Computed values

Formula	Case	Method	Remark	Result
Si	C_Si–V_Si center, overall spin moment 0 μB when the defect charge is 0, 1 μB when it is -1	HISS + one-dimensional multiphonon theory with HSE06 coupling	the spin is unsure; may be a broken-symmetry spin state; from an extrapolated curve; such values missed their lab check badly, and real capture can be far faster	direct multiphonon electron capture cross-section at room temperature, charge state 0 1e-17 cm²
substitutional Sb at a top-layer Si site of the Si-terminated ZrSi2(021) surface	axes c < a < b	rev-vdW-DF2	this method missed its lab check on pure metals	E_form(Sb_Si) with respect to SbH3(g) − 3/2 H2(g) and solid Si -2.25 eV; E_seg (vs. equivalent site 5.6 Å deep, negative when this site is preferred) -2.03 eV
a-InGaZnO4 at a low density of 4.75 g/cm³	O atom (bonded to 1 In and 2 Ga; 2.72 Å from the defect) at an O vacancy (charge 0; the missing O was bonded to 2 In and 1 Ga; nearest metals Ga at 1.6 Å, In at 1.8 Å, In at 2.4 Å, Ga at 3.4 Å and In at 3.6 Å)	HSE06 on r²SCAN geometries	such values missed their lab check; a learned potential made the glass	C_Q(¹⁷O) 6.08 MHz
Sc-doped wurtzite GaN with Sc on 25% of cation sites, confined to alternate (0001) planes	relaxed lattice, Ga36Sc12N48 simulation cell	r2SCAN meta-GGA	not checked against measurements	ε_11^S (static, ⊥ c) 10.66; ε_∥(0) for E ∥ c at fixed strain 11.92
reaction Ir(CH2CHCH2)3(g) + 3/2 H2(g) → Ir(s) + 3 CH3CHCH2(g)	-	optB88-vdW//rev-vdW-DF2	this method missed its lab check, putting depositions too far uphill	reaction energy without zero-point or thermal corrections -2.28 eV; Δ_rG at 200 °C, p_i = 1 bar for every gas -2.97 eV; Δ_rG at 300 °C, p_i = 1 bar for every gas -3.16 eV; Δ_rG at 400 °C, p_i = 1 bar for every gas -3.34 eV
amorphous oxide with a metal composition of In:Ga:Zn = 2:2:1	Zn atom (bonded to 4 O at 1.88 to 2.01 Å), undefected host, quenched structure no. 6	LAK on r²SCAN geometries	such values missed their lab check; a learned potential made the glass	C_Q (e²qQ/h) of ⁶⁷Zn 13.5 MHz
gas-phase reaction Nb(SiH3)F4 → NbF4 + SiH3	-	ωB97M(2)//PBE0-D3(BJ)	not checked against measurements	BDE at 298 K 177.4 kJ/mol
substitutional Ru impurity at a lattice site 2.2 Å beneath the (111) surface of Rh	-	RPBE on rescaled rev-vdW-DF2 geometries	the same calculation in rev-vdW-DF2 missed its lab check on pure metals	substitution energy of Ru for Rh relative to bulk Ru and bulk Rh -0.07 eV; E_seg (vs. equivalent site 4.3 Å deep, negative when this site is preferred) -0.10 eV